{"compound": "(110) rock-salt BaPo surface", "system": "10.0 Å thin film", "method": "r2SCAN+D4+SOC", "valence band maximum below the vacuum level [eV]": 3.7}
{"compound": "AlGa2In4P7", "space_group": "R3m, #160", "system": "substitutional Cd impurity at the In site (site 3 of 4), substitution level 1/12", "method": "DFT (PBEsol)", "remark": "doubtful: it relaxed to a cell whose proportions differ from the given one's by over 8%", "substitution energy E_sub [eV]": 0.9}
{"compound": "(100) ordered GaP0.2As0.8 surface", "space_group": "Imm2, #44", "system": "6.0 Å thin film", "method": "DFT (r2SCAN)", "γ_surf [J/m2]": 0.8}
{"compound": "AsS2", "space_group": "C2", "system": "sheet, 2 layers", "method": "r2SCAN+D3(BJ)", "orientationally averaged effective hole mass (harmonic average) [m_0]": 0.488}
{"compound": "InAgFr2Cl6", "space_group": "Fm-3m, #225", "system": "substitutional Br impurity at the Cl site, substitution level 1/24", "method": "DFT (r2SCAN)", "cell parameter a [Å]": 10.60, "⟨d_NN⟩ (dopant site, 2-fold coordination) [Å]": 2.724, "per-atom volume change ΔV/V_0 [%]": 0.708}
{"compound": "monoclinic wolframite-type WCuO4", "system": "substitutional Zn impurity at the W site, substitution level 1/4", "method": "r2SCAN+rVV10", "remark": "not the ground state; doubtful: it includes the strain energy of another functional's geometry", "substitution energy E_sub [eV]": 8.4}
{"compound": "ordered CsCl0.75Br0.25", "space_group": "I4/mmm, #139", "system": "neutral Cl vacancy (site 1 of 2), 32-atom supercell", "method": "DFT (LDA)", "remark": "doubtful", "total magnetic moment per cell [μ_B]": 0.500, "highest spin magnetic moment among all atomic sites [μ_B]": 0.073}
{"compound": "Ba2N2F", "space_group": "C2/c, #15", "method": "BLYP", "calculated bandgap energy [eV]": 0.0}